Formula & Case & Method & Remark & Result \\
\hline
amorphous In-Ga-Zn-O (In:Ga:Zn = 3:1:2) & O atom (bonded to 3 In and 1 Ga; 3.06 Å from the defect) at an O vacancy (charge 0; the missing O was bonded to 1 In, 1 Ga and 2 Zn; nearest metals Ga at 1.7 Å, Zn at 1.8 Å, Zn at 1.9 Å, In at 2.6 Å and Ga at 3.3 Å) & HSE06 on r2SCAN geometries & such values missed their lab check; a learned potential made the glass & ¹⁷O quadrupolar coupling constant C_Q 3.25 MHz \\
amorphous InGaZnO4 (cooled at 3 K/ps) & O atom (neighbours Zn at 1.94 Å (which has 5 O), Zn at 2.01 Å (4 O), In at 2.13 Å (5 O), Zn at 2.14 Å (4 O); 2.44 Å from the defect) at interstitial H (charge -1; as H on metal; nearest metals Zn at 1.6 Å, Zn at 1.7 Å, Ga at 2.7 Å, In at 2.9 Å and In at 3.3 Å) & r2SCAN & such values missed their lab check; a learned potential made the glass; usually not the lowest form at this charge; the sign means little, as η is near 1 & ¹⁷O quadrupolar coupling constant C_Q -3.02 MHz; asymmetry parameter η of the electric field gradient tensor 0.89 \\
amorphous oxide of In and Zn in the atomic ratio 1:1 & O atom (bonded to 1 In and 3 Zn at 1.95 to 2.17 Å), sample 3, generated by quenching, no defect introduced & HSE06 on r2SCAN geometries & such values missed their lab check; a learned potential made the glass & ¹⁷O quadrupolar coupling constant C_Q -3.19 MHz \\
amorphous In-Ga-Zn-O (In:Ga:Zn = 2:1:2) & O atom (bonded to 1 In, 1 Ga and 2 Zn; 2.56 Å from the defect) at an O vacancy (charge +2; the missing O was bonded to 2 In, 1 Ga and 1 Zn; nearest metals Ga at 2.1 Å, Zn at 2.4 Å, In at 2.4 Å, In at 2.6 Å and Ga at 3.2 Å) & HSE06 on r2SCAN geometries & such values missed their lab check; a learned potential made the glass & ¹⁷O quadrupolar coupling constant C_Q 1.50 MHz \\
amorphous In-Ga-Zn-O (In:Ga:Zn = 2:1:1) & O atom (bonded to 1 In, 1 Ga and 1 Zn; 2.62 Å from the defect) at an O vacancy holding two H (charge 0; as two H on metals; the missing O was bonded to 2 Ga and 1 Zn; nearest metals Ga at 1.9 Å, Zn at 1.9 Å, Ga at 2.2 Å, Ga at 2.8 Å and In at 3.6 Å) & HSE06 on r2SCAN geometries & such values missed their lab check; a learned potential made the glass; includes a lasting rearrangement of the glass & ¹⁷O quadrupolar coupling constant C_Q 5.26 MHz \\
amorphous In-Ga-Zn-O (In:Ga:Zn = 10:1:1) & O atom (of a hydroxyl; neighbours In at 2.19 Å (which has 6 O), In at 2.19 Å (7 O), In at 2.40 Å (6 O); H at 0.971 Å; 0.97 Å from the defect) at interstitial H (charge -1; as a hydroxyl; nearest metals Ga at 2.4 Å, In at 2.4 Å, Zn at 2.6 Å, In at 2.8 Å and In at 3.1 Å) & HSE06 on r2SCAN geometries & such values missed their lab check; a learned potential made the glass; metals trap two of the electrons, and in HSE06 such forms are almost never as stable as charge +1; includes a lasting rearrangement of the glass & ¹⁷O quadrupolar coupling constant C_Q -6.29 MHz; asymmetry parameter η of the electric field gradient tensor 0.20 \\
amorphous In-Ga-Zn-O (In:Ga:Zn = 2:2:1) & O atom (bonded to 1 In, 2 Ga and 1 Zn at 1.89 to 2.24 Å), sample 7, generated by quenching, no defect introduced & HSE06 on r2SCAN geometries & such values missed their lab check; a learned potential made the glass & ¹⁷O quadrupolar coupling constant C_Q 1.72 MHz \\
amorphous In-Ga-Zn-O (In:Ga:Zn = 5:1:3) & O atom (bonded to 3 In; 2.91 Å from the defect) at an O vacancy holding one H (charge +1; as H on metal; the missing O was bonded to 2 In, 1 Ga and 1 Zn; nearest metals In at 2.0 Å, In at 2.2 Å, Zn at 2.5 Å, Ga at 2.8 Å and Zn at 3.6 Å) & r2SCAN & such values missed their lab check; a learned potential made the glass; the structure isn't a minimum in HSE06 & ¹⁷O quadrupolar coupling constant C_Q 4.96 MHz; asymmetry parameter η of the electric field gradient tensor 0.41 \\